DFT results

lithium iodide [Fm-3m]
functional: PET-MAD-S 1.6 (machine-learned potential)
formation energy: -1.51 eV/atom
observed: formation enthalpy -64.8 kcal/mol (single crystal, 298 K)

KNaOsCl6 [P312], Zn incorporated on the Na sublattice, 1 in 6
functional: CAM-B3LYP
theoretical E_gap (HOMO-LUMO): 1.798 eV
total magnetic moment per cell: 11 Bohr magnetons
highest spin moment of any atom: 1.657 Bohr magnetons

ordered GaTe0.5S0.5, neutral S vacancy in a sheet, 32-atom cell
functional: DFT (LDA)
theoretical widest band gap in the vicinity of the Fermi level: 0.667 eV
theoretical E_gap (HOMO-LUMO): 0.667 eV

ordered HfS1.5Se0.5 [Pm], two-dimensional crystal, 1 layer
functional: optB88-vdW
E_vac − E_CBM: 5.24 eV

Ba3Al2Ge2 [Immm], (100)-oriented surface, 8.6 Å film
functional: DFT-PBEsol
work function: 2.73 eV

LuRhSn [P-62m], (10-10) surface, 6.5 Å film
functional: DFT-PBEsol
theoretical band gap: 0.00 eV

Co2AlGe [Fm-3m], neutral antisite Al on the Ge sublattice, 32-atom cell, from the pure elements
functional: PET-OMat-S (machine-learned potential)
ΔE_f: -1.15 eV

RbAuHgS2 [P-1], As incorporated on the S sublattice, 1 in 12
functional: DFT-HSE06
theoretical widest band gap in the vicinity of the Fermi level: 1.311 eV
theoretical E_gap (HOMO-LUMO): 0.917 eV
highest spin moment of any atom: 0.257 Bohr magnetons